Simulation summary

crystal  symmetry  functional  remark  result
LaPbO2Br  I4mm  MACE-MPA-0 (machine-learned potential)  -  elastic constant C44 10.85 GPa; Poisson's ratio (Hill average) 0.261; longitudinal speed of sound in a polycrystal 3.059 km/s; transverse speed of sound in a polycrystal 1.741 km/s; elastic Debye temperature 203.7 K
ZnPd$_{5}$  P$\bar{6}$2m, #189  PET-MAD-S 1.6 (machine-learned potential)  -  elastic constant C44 31.24 GPa; Poisson's ratio (Hill average) 0.397; longitudinal speed of sound in a polycrystal 4.343 km/s; transverse speed of sound in a polycrystal 1.795 km/s; elastic Debye temperature 247.1 K
Sr$_{3}$As$_{2}$P  P$\bar{6}$2m, #189  GGA-PBEsol  -  elastic constant C44 31.70 GPa; highest zone-centre vibration of the computed cell 399.0 cm⁻¹; Poisson's ratio (Hill average) 0.253; longitudinal speed of sound in a polycrystal 4.377 km/s; transverse speed of sound in a polycrystal 2.517 km/s; elastic Debye temperature 270.9 K
Hg$_{2}$CdS$_{2}$Se  R3m, #160  Stillinger-Weber (force field)  -  elastic constant C44 23.92 GPa; Poisson's ratio (Hill average) 0.313; longitudinal speed of sound in a polycrystal 3.734 km/s; transverse speed of sound in a polycrystal 1.950 km/s; elastic Debye temperature 219.4 K
AlIn$_{2}$SbAs$_{2}$  P3m1, #156  GGA-PBEsol  -  elastic constant C44 22.40 GPa; Poisson's ratio (Hill average) 0.299; Vickers hardness (empirical estimate) 3.774 GPa; longitudinal speed of sound in a polycrystal 4.107 km/s; transverse speed of sound in a polycrystal 2.201 km/s; elastic Debye temperature 240.0 K
Zn$_{2}$HgCdS$_{4}$  P3m1, #156  PET-OMAD-S+D3(BJ) (machine-learned potential)  -  elastic constant C44 17.97 GPa; Poisson's ratio (Hill average) 0.363; longitudinal speed of sound in a polycrystal 4.208 km/s; transverse speed of sound in a polycrystal 1.951 km/s; elastic Debye temperature 235.8 K
Au$_{4}$Ti$_{3}$Zr  P4mm, #99  PET-MAD-S 1.6 (machine-learned potential)  -  elastic constant C44 84.88 GPa; Poisson's ratio (Hill average) 0.311; longitudinal speed of sound in a polycrystal 4.111 km/s; transverse speed of sound in a polycrystal 2.155 km/s; elastic Debye temperature 275.1 K
ZrHgTe2  R-3m  PET-OMAD-S (machine-learned potential)  -  elastic constant C44 15.34 GPa; Poisson's ratio (Hill average) 0.252; longitudinal speed of sound in a polycrystal 2.594 km/s; transverse speed of sound in a polycrystal 1.494 km/s; elastic Debye temperature 162.7 K
In2GaAl3N6  P3m1  PET-OMat-S (machine-learned potential)  -  elastic constant C44 74.16 GPa; Poisson's ratio (Hill average) 0.269; Vickers hardness (empirical estimate) 12.88 GPa; longitudinal speed of sound in a polycrystal 7.262 km/s; transverse speed of sound in a polycrystal 4.081 km/s; elastic Debye temperature 581.8 K
AgAuYMg  F$\bar{4}$3m, #216  LDA  -  elastic constant C44 21.95 GPa; Poisson's ratio (Hill average) 0.398; longitudinal speed of sound in a polycrystal 3.702 km/s; transverse speed of sound in a polycrystal 1.524 km/s; elastic Debye temperature 190.9 K
Mg$_{5}$Cd$_{2}$Te$_{7}$  R3m, #160  MACE-MPA-0 (machine-learned potential)  -  elastic constant C44 10.00 GPa; Poisson's ratio (Hill average) 0.344; longitudinal speed of sound in a polycrystal 3.422 km/s; transverse speed of sound in a polycrystal 1.670 km/s; elastic Debye temperature 170.6 K
AgPdAu6  I4/mmm  PET-MAD-S 1.6 (machine-learned potential)  -  elastic constant C44 33.06 GPa; Poisson's ratio (Hill average) 0.402; longitudinal speed of sound in a polycrystal 2.990 km/s; transverse speed of sound in a polycrystal 1.212 km/s; elastic Debye temperature 157.7 K
Zn$_{2}$Ag$_{2}$Ca$_{3}$P$_{4}$  P$\bar{3}$m1, #164  PET-OMat-S (machine-learned potential)  -  elastic constant C44 32.08 GPa; Poisson's ratio (Hill average) 0.261; longitudinal speed of sound in a polycrystal 5.112 km/s; transverse speed of sound in a polycrystal 2.906 km/s; elastic Debye temperature 350.7 K
Ti4Cr  I4/m  SevenNet-l3i5 (machine-learned potential)  -  elastic constant C44 0.89 GPa; Poisson's ratio (Hill average) 0.467; longitudinal speed of sound in a polycrystal 4.821 km/s; transverse speed of sound in a polycrystal 1.194 km/s; elastic Debye temperature 161.4 K
SnInLaCa  F$\bar{4}$3m, #216  GGA-PBEsol  -  elastic constant C44 38.26 GPa; Drude plasma energy (mean over directions) 4.627 eV; resistivity times mean free path, ρλ (mean over directions) 14.45 10⁻¹⁶ Ω m²; Poisson's ratio (Hill average) 0.321
Al$_{3}$Pt$_{4}$La  R$\bar{3}$m, #166  PET-OMat-S (machine-learned potential)  -  elastic constant C44 48.79 GPa; Poisson's ratio (Hill average) 0.323; longitudinal speed of sound in a polycrystal 4.138 km/s; transverse speed of sound in a polycrystal 2.115 km/s; elastic Debye temperature 269.3 K
ZnIrTiMg  F$\bar{4}$3m, #216  GGA-PBEsol  -  elastic constant C44 82.01 GPa; Drude plasma energy (mean over directions) 3.921 eV; resistivity times mean free path, ρλ (mean over directions) 10.98 10⁻¹⁶ Ω m²; Poisson's ratio (Hill average) 0.346; longitudinal speed of sound in a polycrystal 4.833 km/s; transverse speed of sound in a polycrystal 2.348 km/s
Hg$_{2}$Zn$_{2}$SeTe$_{3}$  P3m1, #156  Stillinger-Weber (force field)  -  elastic constant C44 15.63 GPa; Poisson's ratio (Hill average) 0.337; longitudinal speed of sound in a polycrystal 3.232 km/s; transverse speed of sound in a polycrystal 1.603 km/s; elastic Debye temperature 173.2 K
ZnCr$_{2}$  I4/mmm, #139  PET-OMat-S (machine-learned potential)  not the ground state; doubtful: the cell is unstable against strain in DFT  elastic constant C44 28.69 GPa; Poisson's ratio (Hill average) -0.337; longitudinal speed of sound in a polycrystal 2.964 km/s; transverse speed of sound in a polycrystal 2.345 km/s; elastic Debye temperature 317.6 K
InSc$_{2}$S  R3m, #160  MACE-MPA-0 (machine-learned potential)  -  elastic constant C44 45.31 GPa; Poisson's ratio (Hill average) 0.265; longitudinal speed of sound in a polycrystal 5.000 km/s; transverse speed of sound in a polycrystal 2.827 km/s; elastic Debye temperature 338.5 K
PtAg2Cu4  I4/mmm  EAM (force field)  doubtful: it relaxed to a cell whose proportions differ from the given one's by over 8%  elastic constant C44 45.37 GPa; Poisson's ratio (Hill average) 0.380; longitudinal speed of sound in a polycrystal 3.743 km/s; transverse speed of sound in a polycrystal 1.646 km/s; elastic Debye temperature 223.1 K
Ca$_{2}$H$_{2}$O$_{2}$ClBr  P3m1, #156  SevenNet-0 (machine-learned potential)  -  elastic constant C44 13.26 GPa; Poisson's ratio (Hill average) 0.312; longitudinal speed of sound in a polycrystal 4.593 km/s; transverse speed of sound in a polycrystal 2.400 km/s; elastic Debye temperature 309.7 K
YAg2GaS4  I-4  MACE-MPA-0 (machine-learned potential)  -  elastic constant C44 14.71 GPa; Poisson's ratio (Hill average) 0.394; longitudinal speed of sound in a polycrystal 3.848 km/s; transverse speed of sound in a polycrystal 1.608 km/s; elastic Debye temperature 185.8 K
Cr$_{5}$Ta$_{3}$  P4/mmm, #123  PET-OMat-S (machine-learned potential)  -  elastic constant C44 64.27 GPa; Poisson's ratio (Hill average) 0.343; longitudinal speed of sound in a polycrystal 5.185 km/s; transverse speed of sound in a polycrystal 2.534 km/s; elastic Debye temperature 351.1 K